DFT results

Calculations on ordered Pd$_2$Al$_{0.5}$Ga$_{0.5}$S$_3$ in P1 with WC yield a computed E$_{gap}$ of 0.00 eV. With HSE03, we obtain for a (100) slab of ordered Mg$_{0.2}$Cd$_{0.8}$O in I$\bar{4}$ (15.7 Å slab) a CBM depth below vacuum of 5.52 eV. With HISS, we obtain for a (0001) slab of TiIr$_3$ in P6$_3$/mmc (8.8 Å slab) (remark: doubtful: it includes the strain energy of another functional's geometry) a surface energy per unit area of 2.86 J/m^2. With r²SCAN+SOC, we obtain for a neutral Pd-on-Ag antisite in ScPd2AgGa2 in P-3m1 (36-atom cell) a density of electronic states g(E) within roughly 0.4 eV on either side of the Fermi level of 0.417 states/eV per atom. Calculations on a (010) slab of Mg$_2$MnGaN$_4$ in Pmn2$_1$ (11.4 Å slab) with r2SCAN yield a surface energy per unit area of 1.38 J/m^2. Calculations on a (100) slab of Ti$_2$Ni$_2$Al in P4/mbm (10.1 Å slab) with HSE06 (remark: doubtful: it includes the strain energy of another functional's geometry) yield a surface energy per unit area of 2.50 J/m^2. With r2SCAN, we obtain for a (100)-oriented slab of Pt$_4$NiCu$_5$ (roughly 13 angstroms thick, using the ordered phase's crystallographic axes, outermost copper atoms replaced by cobalt) a density of electronic states g(E) within roughly 0.2 eV on either side of the Fermi level of 0.565 states/eV per atom, a spin polarization near the Fermi level of -44.50 % and a maximum site-projected spin moment of 2.254 Bohr magnetons. Calculations on the Ni$_{Pt}$[0] defect in PtPdNi$_2$Si$_2$ in P4mm (24 atoms per supercell) with HISS yield a density of electronic states g(E) within roughly 0.4 eV on either side of the Fermi level of 0.119 states/eV per atom.